DFT results

formula  space group  case  method  remark  result  observed
ordered CdSe0.875S0.125  #216  -  r²SCAN  -  electron effective mass 0.11 mₑ  -
SbTe2  #164  start: r²SCAN  G0W0 from r²SCAN  -  excited-electron lifetime at 2 eV from one-shot GW 15.4 fs; G0W0 electron inelastic scattering length at 2 eV 9.8 nm; τh at 2 eV (G₀W₀) 3.4 fs; inelastic scattering length of holes at 2 eV in the G0W0 approximation 2.9 nm; G0W0 electron inelastic scattering length at 5 eV 2.4 nm  -
InVO4  #63  -  QSGW  -  lowest direct quasiparticle bandgap at the QSGW level 6.39 eV  -
Na7Cd5  #12  -  r²SCAN+rVV10  -  incompressibility 20 GPa  -
wurtz-stannite Cu2ZnGeTe4  -  -  r²SCAN  -  net magnetic moment μ 0.00 μB/atom  -
K2ZnGeTe4  #121  (110) surface  r²SCAN  -  ionization potential 3.30 eV  -
TiSn2O6  #113  -  r²SCAN  -  mean free path above which phonons carry half of the heat at 300 K (Boltzmann transport, r²SCAN) 29.8 nm; lattice contribution to the thermal conductivity at 300 K (directional average, single isotope per element, r2SCAN + BTE) 7.16 W m-1 K-1; fractional four-phonon contribution to the inverse lifetime of heat-carrying phonons at 300 K from Boltzmann transport theory at the r2SCAN level 14.3 %  -
MgTaN2  I41/amd  -  r²SCAN, for the best-conducting or the mean polarisation  -  lowest plasmon energy for the electric field along the most conductive direction or averaged over directions 2.40 eV  -
HfCo2B2  #139  -  r²SCAN  -  net magnetic moment μ 0.00 μB/atom  -
Cu3SiTe4  #121  (101) surface  r²SCAN+rVV10  -  surface energy 0.55 J/m²  -
NaTlNiF6  P-31c  -  HSE06  -  V/N 14.3 Å³ per atom  -
Cd6PdO8  #225  -  Boltzmann equation in r²SCAN  -  wave-like tunneling fraction of the lattice thermal conductivity at 300 K calculated with r2SCAN 6.85 %; lattice thermal conductivity anisotropy ratio κ_max/κ_min at 300 K (BTE, r2SCAN) 1.00; smallest eigenvalue of the κL tensor at 300 K (r2SCAN-BTE) 5.64 W m-1 K-1; mean relative phonon linewidth at 300 K (r2SCAN) 4.1 %; mean κ_lat at T = 300 K obtained by solving the phonon Boltzmann equation with r2SCAN force constants 5.64 W m-1 K-1  -
InGeTe3  #162  -  r²SCAN+rVV10  -  net magnetic moment μ 0.00 μB/atom  -
Sr2RhO4  #139  -  r²SCAN+DMFT at 600 K with no U on the anions  -  conductivity spectral weight from 0 to 0.5 eV in DMFT, normalised to its band-theory value 69 %; DMFT-calculated visible light transmission (VLT) through a 10 nm layer 70.2 %; fraction of incident solar energy absorbed by the flat metal surface in DMFT 77 %; DMFT absorption coefficient at 633 nm 13.7 per μm; DMFT-calculated reflectivity R at λ = 633 nm 18 %; Eg from paramagnetic DMFT optics 0.0 eV  -
Pb2YSbO6  #15  -  G0W0 from r²SCAN (with r²SCAN's spin-orbit coupling added)  -  calculated G0W0+SOC direct band gap 4.08 eV; calculated G0W0+SOC direct–fundamental gap difference 0.00 eV  -
Nb6RhPd  #200  (111) surface  r²SCAN  -  work function 3.79 eV  -
FeF2  P42/mnm  -  HSEsol  -  maximum magnetic moment on an individual atom 3.43 μB; net magnetization 0.00 T; energy change from FM to the most stable non-FM ordering -24 meV per magnetic atom  ordered moment = 4 μB (for Fe, 23 K); FeF2 (amorphous): saturation moment per atom = 1.3 μB (film, approximate; saturated at high field, below 21 K, magnetization)
Ga2UO6  #162  -  r²SCAN+U  -  calculated band-gap energy 1.70 eV  -
wurtzite GaP  #186  -  Boltzmann equation in r²SCAN  -  ratio of coherence conductivity κc to total lattice thermal conductivity κL at 300 K (BTE with the r2SCAN functional) 0.04 %; lattice thermal conductivity anisotropy ratio κ_max/κ_min at 300 K (BTE, r2SCAN) 1.07; smallest eigenvalue of the κL tensor at 300 K (r2SCAN-BTE) 104.05 W m-1 K-1; ⟨Γ/ω⟩ (phonon BTE, r2SCAN, 300 K) 0.58 %; isotropic average of the lattice thermal conductivity at 300 K at the r2SCAN level 109.0 W m-1 K-1  GaP (F-43m): thermal conductivity = 110 W/(m K) (300 K)
Ba4SnSb  #141  -  r²SCAN+rVV10  -  shear modulus 10 GPa; Young's modulus (Y) 27 GPa  -
α-SnO  -  temperature: 300  HSE06+D3  without scattering by electrons  κL along the highest-κL direction (BTE, HSE06, 300 K) 11.76 W m-1 K-1; isotopically pure mean κL at 300 K (HSE06, BTE) 9.58 W m-1 K-1; κL along a at 300 K (HSE06, BTE) 11.76 W m-1 K-1; κL along b at 300 K (BTE, HSE06) 11.76 W m-1 K-1; c-axis κl at T = 300 K obtained by solving the BTE at the HSE06 level 4.85 W m-1 K-1  -
Ni4Al  #87  -  r²SCAN  -  V/N 10.9 Å³ per atom  -
BaAl  R-3m  -  optB86b-vdW  -  V/N 40.3 Å³ per atom  -
GeNb2O6  #9  -  r²SCAN+rVV10  -  V/N 12.6 Å³ per atom  -
In3PTe3  #9  -  r²SCAN  -  density ρ 5.43 g/cm³; energy above the convex hull of competing phases 20 meV per atom; atomization energy per atom 2.90 eV per atom  -
Sc6Al2C  #225  -  anisotropic Eliashberg theory in r²SCAN  -  anisotropic Eliashberg Tc with the r2SCAN functional (incl. SOC correction, if any) 0.0 K  -
Sr4In3Ge  #25  -  r²SCAN  -  transport spin polarisation Pt (negative for minority spin) 0.00 %; smallest unscreened plasma frequency for any polarisation direction 0.48 eV; largest principal value of the plasma frequency tensor 1.93 eV; resistivity × mean free path (ρλ) 89.2 10⁻¹⁶ Ω m²; ρλ figure of merit along the optimum axis 50.1 10⁻¹⁶ Ω m²; worst-axis ρλ product 421.0 10⁻¹⁶ Ω m²  -
ZnSc2O4  #12  -  r²SCANh, of the electrons alone, at long wavelengths  -  birefringence Δn 0.054; refractive index 2.008  -
ZrTa3N4  Pm-3m  -  PBEsol  -  shear modulus 150 GPa; Young's modulus (Y) 393 GPa  -
Zn3Al2Se6  #146  (11-20) surface  r²SCAN  -  surface energy 0.50 J/m²  -
Ba2Sn2Bi  #127  -  r²SCAN+rVV10  -  V/N 36.7 Å³ per atom  -
Ca2PtGe3  P6/mmm  -  r²SCAN  -  density ρ 6.25 g/cm³; energy above the convex hull of competing phases -36 meV per atom; atomization energy per atom 4.40 eV per atom; density of states at the Fermi level 0.23 per eV per atom  -